r²SCAN predicts that Ti2W3 [No. 69] (-2.25% biaxial strain in the (010) plane, other dimensions held) has a density of electronic states g(E) within roughly 0.2 eV on either side of the Fermi level of 1.004 states/eV per atom, a strain energy per atom of 26.16 meV per atom and a ⟨σ∥⟩ (tension positive) of -12.36 GPa.

GGA-PBEsol predicts that Ti3AlN4 [No. 166] has a density of electronic states g(E) within roughly 0.2 eV on either side of the Fermi level of 0.367 states/eV per atom, a modulus of rigidity (Hill average) of 197.1 GPa, a Young's modulus E in the Hill approximation of 481.0 GPa, a stiffness matrix element C11 of 543.6 GPa, a stiffness matrix element C12 of 147.6 GPa and a stiffness matrix element C13 of 161.8 GPa.

r²SCAN gives Ni2In3 [No. 164] (at 16 GPa) a density of electronic states g(E) within roughly 0.2 eV on either side of the Fermi level of 0.277 states/eV per atom.

LDA gives CoPdSi2 [No. 4] (+1.2% uniaxial strain along [100]) a density of electronic states g(E) within roughly 0.2 eV on either side of the Fermi level of 0.408 states/eV per atom, a strain energy per atom of 0.831 meV per atom and a tension-positive uniaxial stress of 1.801 GPa.

GGA-PBEsol predicts that Ni3Ag3Al2 [Pmm2] (+2% biaxial strain in the (001) plane) has a density of electronic states g(E) within roughly 0.2 eV on either side of the Fermi level of 0.601 states/eV per atom.

GGA-PBE predicts that Si2CGe [No. 8] (-2.4% biaxial strain in the (010) plane) has a density of electronic states g(E) within roughly 0.2 eV on either side of the Fermi level of 0.109 states/eV per atom and a ⟨σ∥⟩ (tension positive) of -6.891 GPa.

LAK predicts that Ga-II [No. 220] (-1% biaxial strain in the (111) plane) has a density of electronic states g(E) within roughly 0.2 eV on either side of the Fermi level of 0.361 states/eV per atom.

vdW-DF-cx gives Mo6PtNi [No. 123] a density of electronic states g(E) within roughly 0.2 eV on either side of the Fermi level of 0.823 states/eV per atom.

TPSS predicts that Pt3Pd2Ge2Si3 [Cmmm] has a density of electronic states g(E) within roughly 0.2 eV on either side of the Fermi level of 0.348 states/eV per atom.

rev-vdW-DF2 predicts that NbWCN [Pmm2] (-1.5% biaxial strain in the (010) plane) has a density of electronic states g(E) within roughly 0.2 eV on either side of the Fermi level of 0.117 states/eV per atom, a strain energy per atom of 12.36 meV per atom and a ⟨σ∥⟩ (tension positive) of -12.49 GPa.

MS2 gives InPbTe [No. 166] a density of electronic states g(E) within roughly 0.2 eV on either side of the Fermi level of 0.196 states/eV per atom.

r²SCAN+rVV10 predicts that GeSSe [No. 156] has a density of electronic states g(E) within roughly 0.2 eV on either side of the Fermi level of 0.160 states/eV per atom.

LDA gives NbP [No. 187] a density of electronic states g(E) within roughly 0.2 eV on either side of the Fermi level of 0.320 states/eV per atom and an average electron speed at the Fermi level of 3.027 10⁵ m/s.

LDA (VWN) gives VSnTe4 [No. 10] a density of electronic states g(E) within roughly 0.2 eV on either side of the Fermi level of 0.645 states/eV per atom and a maximum atom-resolved spin moment of 0.000 μ_B.

GGA-PBEsol gives Si7C [No. 38] a density of electronic states g(E) within roughly 0.2 eV on either side of the Fermi level of 0.082 states/eV per atom.

SCAN gives Ta3TiVC5 [I4mm] a density of electronic states g(E) within roughly 0.2 eV on either side of the Fermi level of 0.391 states/eV per atom.

LDA gives WPb2 [No. 180] a density of electronic states g(E) within roughly 0.2 eV on either side of the Fermi level of 0.642 states/eV per atom.

GGA-PBE predicts that C49 TiSi2 (remark: doubtful: the average over energy may be far from the value at the Fermi level itself, and can even change the other way) has a density of electronic states g(E) within roughly 0.2 eV on either side of the Fermi level of 0.263 states/eV per atom.

GGA-PBEsol predicts that Hf2W2C3 [No. 166] (+1.5% uniaxial strain along [0001]) has a density of electronic states g(E) within roughly 0.2 eV on either side of the Fermi level of 0.470 states/eV per atom.

RPBE predicts that Ti2Ta2VN5 [I4mm] has a density of electronic states g(E) within roughly 0.2 eV on either side of the Fermi level of 0.497 states/eV per atom.

GGA-PBE predicts that ZrTi3Si4 [Pm] (-1% uniaxial strain along [010]) has a density of electronic states g(E) within roughly 0.2 eV on either side of the Fermi level of 0.317 states/eV per atom, a strain energy per atom of 1.153 meV per atom and a tension-positive uniaxial stress of -2.002 GPa.

revTPSS gives Nb2S3Se [No. 156] a density of electronic states g(E) within roughly 0.2 eV on either side of the Fermi level of 0.868 states/eV per atom.

GGA-PBE predicts that Ag2CuO2 [No. 166] has a density of electronic states g(E) within roughly 0.2 eV on either side of the Fermi level of 0.797 states/eV per atom.

GGA-PBEsol gives GaPt7 [No. 225] (on the lattice of LiPt7) a density of electronic states g(E) within roughly 0.2 eV on either side of the Fermi level of 1.086 states/eV per atom.